RPBE gives tantalum substituted for cobalt at the Σ11 (113)[1-10] symmetrical tilt grain boundary in fluorite-structured CoSi2 (one solute atom per 0.94 nm²) (remark: not checked against measurements) an energy change on moving the solute from a substitutional site in bulk CoSi2 to the most stable segregation site of -1.59 eV.
r2SCAN+rVV10 predicts that the reaction O-GaMe2* + O → O-GaMe(CH2)* + OH (hydrogen abstraction by a radical; following O-H* + GaMe3 → O-GaMe2* + CH4; the grafted Ga is bonded to one O and one OH of the surface) on (010)-oriented β-Ga2O3 with a hydroxylated surface, 5.8 terminal and 5.8 bridge-bonded OH per nm² (1.37 nm² cell) (remark: not checked against measurements; its electronic state is in doubt) has a pre-desorption reaction energy, from separated reactants to adsorbed products of -1.11 eV and an energy required to desorb the gaseous product of 0.70 eV.
r²SCAN gives an In atom (bonded to 5 O; to 4 O without the defect; 2.20 Å from the defect) at an O vacancy (charge +2; the missing O was bonded to 3 In and 1 Zn; nearest metals In at 2.2 Å, In at 2.4 Å, Zn at 2.5 Å, In at 2.5 Å and Zn at 3.1 Å) in amorphous InGaZnO4 (remark: not checked against measurements; a learned potential made the glass; without the cell's charged background, about 0.2 eV higher per unit of positive charge; with the core hole its sign may differ) an In 1s binding energy shift without final-state effects, relative to the In average in the defect-free film of 0.43 eV and a ΔE_B(In 1s, initial state) with respect to the same site in the defect-free cell of 0.50 eV.
LAK on r2SCAN geometries predicts that a Zn atom (neighbours O at 1.87, 1.94, 1.96 and 2.37 Å; nearest metal Zn at 2.79 Å; 2.82 Å from the defect) at interstitial H (charge +1; as a hydroxyl; nearest metals Zn at 2.4 Å, Zn at 2.4 Å, In at 2.6 Å, Zn at 2.8 Å and Zn at 2.9 Å) in amorphous In-Ga-Zn-O (In:Ga:Zn = 3:1:1) (remark: such values missed their lab check; a learned potential made the glass) has a ⁶⁷Zn quadrupolar coupling constant C_Q of 42.9 MHz and an EFG tensor asymmetry of 0.36.
ωB97M-V//r2SCAN+rVV10 predicts that the reaction O-H* + Ru(chd)(CO)3 → O-Ru(CO)3(chd·H)* (Ru(chd)(CO)3 = tricarbonyl(1,3-cyclohexadiene)ruthenium) at a full inhibitor layer of butylphosphonic acid (bound by BuPO3H2 + OH* → PC4H10O3* + H2O; 3.4 per nm²), less one molecule per cell, on a-SiO2 (4.1 OH/nm²) (1.45 nm² cell) (remark: not checked against measurements; one patch of a glass that a learned potential made; the slab has a lower form) has a TS energy relative to separated reactants of 1.81 eV, an activation barrier from the adsorbed state of 2.75 eV, a ΔE_TS = E_TS(with inhibitor) − E_TS(without inhibitor), best site on each surface of 1.91 eV and a ΔE, separated reactants → adsorbed products of 0.29 eV.
GGA-PBEsol gives Al on Zr's site in a stack of orthorhombic Hf0.5Zr0.5O2 between W(001) electrodes with 6.0 more O per nm² (3.1 Å from the electrode's outer plane at interface 1, in the orthorhombic Hf0.5Zr0.5O2, at a site bonded to 7 O, 7.5×10¹³ per cm²) (remark: one site in one model) an electron transfer to the electrode from the defect (QTAIM/Bader), number of electrons of -0.34 and a Bader charge of the Al atom of 2.52 e.
r²SCAN gives an O atom (neighbours In at 2.17 Å (which has 5 O), In at 2.22 Å (5 O), In at 2.28 Å (4 O), In at 2.32 Å (6 O); 3.64 Å from the defect) at an O vacancy (charge 0; the missing O was bonded to 3 In; nearest metals In at 1.5 Å, In at 1.8 Å, In at 3.0 Å, In at 3.6 Å and In at 3.7 Å) in amorphous In2O3 (remark: such values missed their lab check; a learned potential made the glass; the sign means little, as η is near 1) a ¹⁷O quadrupole coupling constant (C_Q) of -1.33 MHz and an EFG tensor asymmetry of 0.81.
r2SCAN with semicore states predicts that an O atom (bonded to 4 In at 2.05 to 2.41 Å) in amorphous In-Ga-Zn-O (In:Ga:Zn = 10:1:1) (defect-free, quenched sample 2) (remark: such values missed their lab check; a learned potential made the glass) has a ¹⁷O quadrupole coupling constant (C_Q) of 2.03 MHz.